Computed values

zinc-blende ZnS (space group F-43m), vacancy of S next to a vacancy of S, charge -2 by DFT (r2SCAN) (remark: the vacancy's electrons may be shared out unevenly) -> Bader charge of Zn (one atom 1.0 Å from the defect's centre) 0.33 e, Bader charge of Zn (mean over 2 atoms 2.2 Å from the defect's centre) 0.60 e, Bader charge of Zn (mean over 2 atoms 2.7 Å from the defect's centre) 0.62 e, Bader charge of S (mean over 2 atoms 3.0 Å from the defect's centre) -0.94 e, Bader charge of S (one atom 3.2 Å from the defect's centre) -0.94 e, Bader charge of S (one atom 3.4 Å from the defect's centre) -0.96 e
m-hafnium oxide, Ca$_{\mathrm{Hf}}$–C$_{\mathrm{O}}$ pair, charge -1, spin 1/2, on the O site with 3 Hf at a mean 2.08 Å, about C1 symmetry, nucleus: Ca with 6 O at 2.20 to 2.41 Å, part of the defect, 2.93 Å from the atom with the most spin by hybrid DFT (HSE06) (remark: the isotropic part lacks core polarization) -> principal ⁴³Ca hyperfine value (smallest in size) 0.61 MHz, principal ⁴³Ca hyperfine value (middle in size) 0.81 MHz, principal ⁴³Ca hyperfine value (largest in size) 0.86 MHz
H$_3$O⁺-assisted hydrolysis of MoO$_2$(OH)–OMoO$_2$OH (a cluster mimicking MoO$_3$) at the Mo–O bond in water, hydrolysis in 1 M etchant with 4 extra explicit solvent waters by B3LYP-D4/C-PCM (remark: this method missed its lab check; the metal has fewer neighbors than in many solids, so may react far more easily than its film; the metal may hold too few waters; ωB97M-V's barriers on metals are below measured ones; forms with a further bridge, which can be much lower, were left out) -> Gibbs energy rise at 25 °C (between the two points that set ωB97M-V's barrier) 63.5 kJ/mol
IM2 along the aqueous-phase pathway for Si–N bond breaking by the HF$_2$⁻ anion in the Si(NH$_2$)$_3$-NH$_2$ cluster model of silicon nitride, no further explicit waters, etchant at 1 mol/L, associative path; at this point: adduct by ωB97M-V/SMD//B3LYP-D4 -> Si-N Wiberg bond order (bond to the leaving group) 0.42, intrinsic atomic orbital charge on the central Si 1.76 e, intrinsic atomic orbital charge on the leaving N -0.80 e, Si-F Wiberg bond order (new bond) 0.46
amorphous In-Zn oxide (In:Zn = 1:1), O atom (bonded to 3 In and 1 Zn; 3.39 Å from the defect) at interstitial H (charge -1; as a hydroxyl; nearest metals In at 2.5 Å, In at 2.7 Å, In at 2.8 Å, In at 2.8 Å and In at 3.1 Å) by DFT (r2SCAN) (remark: not checked against measurements; a learned potential made the glass; it may ionize in a larger cell; metals trap two of the electrons, and in HSE06 such forms are almost never as stable as charge +1; without the cell's charged background, about 0.2 eV higher per unit of positive charge; with the core hole its sign may differ) -> initial-state O 1s binding-energy shift (relative to its element's mean in the defect-free film) 0.31 eV, initial-state O 1s binding-energy shift (relative to the same atom without the defect) -0.17 eV
the reaction RuCl(CO)* → Ru(CO)* + Cl* on Al/Ru-terminated RuAl(110) by optB88-vdW//rev-vdW-DF2 (remark: this method puts whole depositions too far uphill) -> reaction energy (each species adsorbed separately) 0.48 eV
surface reaction CHCHCHCHCO(ads) + O(ads) → CCHCHCHCO(ads) + OH(ads) on Pt(111) by optB88-vdW//rev-vdW-DF2 (remark: the same calculation in rev-vdW-DF2 missed its lab check) -> activation barrier from the separately adsorbed reactants 1.49 eV
amorphous InZnO_x (In/Zn = 5/1), Zn atom (bonded to 4 O; to 5 O without the defect; 3.13 Å from the defect) at an O vacancy (charge 0; the missing O was bonded to 4 In; nearest metals In at 1.9 Å, In at 2.3 Å, In at 2.5 Å, In at 2.7 Å and Zn at 3.1 Å) by LAK on r²SCAN geometries (remark: such values missed their lab check; a learned potential made the glass; it may ionize in a larger cell) -> quadrupole coupling C_Q of ⁶⁷Zn 45.9 MHz
ScAl$_7$N$_8$ (space group No. 8), Gd$_{\mathrm{Sc}}$, ordered phase of the alloy by r²SCAN with HSE06 band edges -> highest stable charge 1 e, lowest stable charge 0.00 e
4H-silicon carbide, Cl$_{\mathrm{C}}$–B$_{\mathrm{Si}}$ pair, 4H polytype, charge -1, spin 1/2, on the hexagonal site of C and the quasi-cubic site of Si, about C1 symmetry, nucleus: Cl with 2 Si at 2.14 to 2.44 Å and 1 B at 2.31 Å, part of the defect, 2.44 Å from the atom with the most spin by PBEsol on HSE06 geometries -> quadrupole coupling eQVzz/h of ³⁵Cl -20.2 MHz, net spin on the atom (in its Voronoi cell) 0.018 electrons
bixbyite indium oxide (space group No. 206), Ru$_{\mathrm{In}}$, In site type: 6 × O at mean 2.18 Å, spin polarization 3 μB at q = +2 and 2 μB at q = +1 by hybrid DFT (HSE06) (remark: the host also self-traps holes; such energies were too low in their lab check) -> vertical emission energy if radiative (hole capture at charge +1) 0.62 eV, vertical photoionization energy (hole release from charge +2) 2.06 eV
one H atom captured in an O vacancy in a-InHfZnO_x (In:Hf:Zn = 3:1:2), n = 12 electron-trap sites, E$_F$ = E$_{CBM}$ by hybrid DFT (HSE06) (remark: a learned potential made the glass; not checked against measurements) -> share of sites whose stable charge is +1 100 %
amorphous oxide with a metal composition of In:Ga:Zn = 2:1:3, Zn atom (bonded to 5 O; 3.27 Å from the defect) at an O vacancy holding one H (charge -1; as H on metal; the missing O was bonded to 2 In and 1 Ga; nearest metals Ga at 2.0 Å, In at 2.4 Å, In at 2.4 Å, Zn at 3.1 Å and Ga at 3.1 Å) by DFT (r2SCAN) (remark: such values missed their lab check; a learned potential made the glass; it may ionize in a larger cell; metals trap two of the electrons, and in HSE06 such forms are almost never as stable as charge +1; includes a lasting rearrangement of the glass) -> quadrupole coupling C_Q of ⁶⁷Zn 19.7 MHz, field-gradient asymmetry η 0.50
the aqueous equilibrium [Zr(OH)4(H2O)2] + C4H6O5 ⇌ [Zr(C4H4O5)(OH)2(H2O)2] + 2 H2O, ligand, in any protonation state: L-malate by ωB97M-V/SMD//B3LYP-D4 with 12 explicit outer waters plus a DLPNO-CCSD(T) correction found without them (remark: not checked against measurements, and ωB97M-V/SMD's mean absolute error on binding constants is 2.5 log units) -> log10 of the equilibrium constant at 25 °C 8.6
Mo$_3$Al (space group No. 223), Os$_{\mathrm{Mo}}$ by RPBE on r²SCAN geometries (remark: not checked against measurements) -> solution energy (against bulk Os and bulk Mo) 0.25 eV
Ta$_2$AlC (space group No. 194), Cd$_{\mathrm{Al}}$ by optB86b-vdW on r²SCAN geometries (remark: not checked against measurements) -> solution energy (against bulk Cd and bulk Al) 1.02 eV
monoclinic ZrO2 (space group P21/c), C on O's site, on the O site with 3 Zr neighbours at a mean 2.09 Å, net spin 1 μB at charge +1 and 0 μB at charge 0, in a metastable form at charge 0 by hybrid DFT (HSE06) (remark: one charge is never the lowest (negative U); the host also self-traps holes; such barriers missed their lab check, and real ones can be far lower) -> classical capture barrier from the configuration-coordinate curves (hole capture at charge 0) 1.42 eV, Marcus capture barrier (hole capture at charge 0) 1.44 eV
amorphous InGaO_x (In/Ga = 1/1), Ga atom (bonded to 4 O; 3.86 Å from the defect) at an O vacancy holding one H (charge -1; as H on metal; the missing O was bonded to 3 In and 1 Ga; nearest metals Ga at 1.5 Å, In at 2.4 Å, In at 2.4 Å, In at 2.5 Å and Ga at 3.6 Å) by DFT (r2SCAN) (remark: such values missed their lab check; a learned potential made the glass; it may ionize in a larger cell; metals trap two of the electrons, and in HSE06 such forms are almost never as stable as charge +1) -> quadrupole coupling C_Q of ⁷¹Ga 15.2 MHz, field-gradient asymmetry η 0.67
Ge(111) with one F on each top Ge atom, etch step (*Ge)3GeF + Cl2(g) → (*Ge)2GeClF + *GeCl (Cl2 breaking the Ge-Ge back bond), lateral cell area of 1.25 nm² by r²SCAN+rVV10 (remark: not checked against measurements; a ligand bridges two atoms, which the equation doesn't show; other bonds change too) -> reaction energy (from the separated reactants to the product) -1.15 eV
the gas-phase dissociative ionization e⁻ + YCl3(NMe3) → YCl3 + NMe3⁺ + 2 e⁻ by r²SCAN-D4//ωB97X-D3(BJ) (remark: not checked against measurements) -> thermochemical threshold energy at 0 K 9.17 eV
interfacial diffusion of Cl along the N-terminated Rh(111)–TiN(111) coincidence boundary, 16:13 heterointerface supercell, azimuthal angle 13.9°, misfit strain of -0.4% and -0.4% accommodated in TiN by RPBE (remark: the same calculation in r2SCAN missed its lab check; an idealized interface) -> segregation energy from its most stable site in bulk Rh (negative if bound) -1.57 eV
amorphous GaZnO_x (Ga/Zn = 5/1), O atom (of a hydroxyl; neighbours Ga at 1.91 Å (which has 4 O), Zn at 1.98 Å (4 O), Zn at 2.24 Å (5 O); H at 1.005 Å; 1.01 Å from the defect) at an O vacancy holding two H (charge +2; as one H on metal and a hydroxyl; the missing O was bonded to 3 Ga; nearest metals Ga at 1.8 Å, Ga at 1.8 Å, Ga at 2.5 Å, Ga at 3.3 Å and Ga at 3.4 Å) by LAK on r²SCAN geometries (remark: such values missed their lab check; a learned potential made the glass) -> quadrupole coupling C_Q of ¹⁷O -3.67 MHz, field-gradient asymmetry η 0.75
amorphous InGaO_x (In/Ga = 1/2), O atom (of a hydroxyl; neighbours Ga at 1.95 Å (which has 5 O), Ga at 2.06 Å (5 O), In at 2.39 Å (6 O); H at 0.973 Å; 0.97 Å from the defect) at interstitial H (charge +1; as a hydroxyl; nearest metals Ga at 2.3 Å, Ga at 2.4 Å, In at 2.8 Å, Ga at 3.0 Å and Ga at 3.0 Å) by DFT (r2SCAN) (remark: not checked against measurements; a learned potential made the glass; without the cell's charged background, about 0.2 eV higher per unit of positive charge; with the core hole its sign may differ) -> initial-state O 1s binding-energy shift (relative to its element's mean in the defect-free film) 1.03 eV, initial-state O 1s binding-energy shift (relative to the same atom without the defect) 1.88 eV
MoN (space group Pnma), Ge on Mo's site by optB86b-vdW on r²SCAN geometries (remark: not checked against measurements; the perfect host can distort, which makes this less sure) -> solution energy (against bulk Ge and bulk Mo) 3.44 eV